r2SCAN on HSE06 geometries gives Zn on Si's site next to interstitial F in diamond cubic Si (Fd-3m) (charge 0, spin 1/2, about Cs symmetry, nucleus: Si with 4 Si at 2.36 Å, 3.7 Å from the atom with the most spin, mean of 2 alike) a net spin on the atom (in its Voronoi cell) of 0.026 electrons.